Within r2SCAN+rVV10, C12H28N6NiO6 [P-1] is found to have an electrons per atom (filled shells, N 2p) of 3.3, a band centre from the valence band top (filled shells, N 2p) of -6.58 eV, an electrons per atom (filled shells, H 1s) of 0.6, a band centre from the valence band top (filled shells, H 1s) of -6.63 eV, an electrons per atom (filled shells, Ni 3d) of 8.4 and a band centre from the valence band top (filled shells, Ni 3d) of -2.35 eV.
As4S4 [C2/c] was studied in r2SCAN+rVV10, where its electron effective mass equals 1.20 electron masses.
Ca3NiGa3Ge2 [P-62m] was studied in DFT-r2SCAN, where its reflectance (450 nm) equals 51 %, its reflectance (550 nm) equals 60 %, its reflectance (633 nm) equals 56 % and its reflectance (650 nm) equals 54 %.
BaSr2PbBr8 [Pmmm] was studied in r2SCAN+rVV10, where its distance to the next valence band equals 0.00 eV.
K4HfO4 [P-1] was studied in DFT-r2SCAN, where its calculated least direct gap equals 3.49 eV and its calculated band gap with spin-orbit coupling equals 3.44 eV.
Within DFT-r2SCAN, Ca2LaPt9 [R-3m] is found to have an interband ε2 (0.5 eV) of 59, an interband ε2 (0.75 eV) of 51, an interband ε2 (1 eV) of 47, an interband ε2 (1.25 eV) of 40, an interband ε2 (1.5 eV) of 35 and an interband ε2 (2 eV) of 23.
Within DFT-r2SCAN, Sc2AuS [Cmcm] is found to have a plasma frequency of 3.60 eV, a rms Fermi velocity of 4.32 ×10⁵ m/s, a resistivity times mean free path of 17.5 ×10⁻¹⁶ Ω m², a lowest plasma frequency of 1.85 eV, a highest plasma frequency of 4.52 eV and a resistivity times mean free path along best axis of 11.3 ×10⁻¹⁶ Ω m².
K2Tc3S6 [C2/c] was studied in DFT-HSE06, where its calculated band gap equals 1.77 eV.
Within DFT-HSE06, AgTaF6 [P-31c] is found to have a calculated least direct gap of 5.44 eV, a calculated band gap with spin-orbit coupling of 5.25 eV and a calculated least direct gap with spin-orbit coupling of 5.25 eV.
Y6AgSi2S14 [P1] was studied in DFT-r2SCAN, where its nearest neighbours (Si–S) equals 2.10 Å, its nearest neighbours (Ag–S) equals 2.56 Å and its nearest neighbours (Y–S) equals 2.72 Å.
Within DFT-r2SCAN, Sc6GaSn2 [P-62m] is found to have a mean Bader basin volume (Sc) of 14.5 Å³, a mean Bader basin volume (Ga) of 36.8 Å³ and a mean Bader basin volume (Sn) of 41.9 Å³.
Mg6CrVO8 [P4/mmm] was studied in r2SCAN+U, where its nearest neighbours (Mg–O) equals 2.08 Å, its nearest neighbours (Cr–O) equals 2.13 Å and its nearest neighbours (V–O) equals 2.13 Å.